Simulation summary

Bi2NiO6 in P42/mnm by DFT (r2SCAN) -> density 8.40 g/cm^3, energy relative to competing phases 57 meV atom⁻¹, cohesion energy 3.86 eV atom⁻¹
Cu$_2$NiO$_2$ in C2/c by DFT (r2SCAN) -> density 5.84 g/cm^3, energy relative to competing phases 157 meV atom⁻¹, cohesion energy 4.24 eV atom⁻¹
zircon dysprosium vanadate by r²SCAN+rVV10 -> density 5.85 g/cm^3, energy relative to competing phases -193 meV atom⁻¹
Gd2Ti2O5S2 in I4/mmm by DFT (r2SCAN) -> density 5.54 g/cm^3, energy relative to competing phases -42 meV atom⁻¹, cohesion energy 6.58 eV atom⁻¹
GeLaPt in I4$_1$md by DFT (r2SCAN) -> density 9.76 g/cm^3, energy relative to competing phases -69 meV atom⁻¹, cohesion energy 5.70 eV atom⁻¹, density of states at the Fermi level 0.57 per eV per atom
BaCa$_2$N$_4$U in Fmm2 by DFT (r2SCAN) -> density 6.30 g/cm^3, energy relative to competing phases 89 meV atom⁻¹, cohesion energy 5.14 eV atom⁻¹
Al$_8$Fe$_4$Sc in I4/mmm by DFT (r2SCAN) -> density 4.36 g/cm^3, energy relative to competing phases -32 meV atom⁻¹, cohesion energy 4.33 eV atom⁻¹, density of states at the Fermi level 0.45 per eV per atom
Al$_4$Ni$_3$Rh in P4/mmm by DFT (r2SCAN) -> density 6.62 g/cm^3, energy relative to competing phases 12 meV atom⁻¹, cohesion energy 5.01 eV atom⁻¹, density of states at the Fermi level 0.33 per eV per atom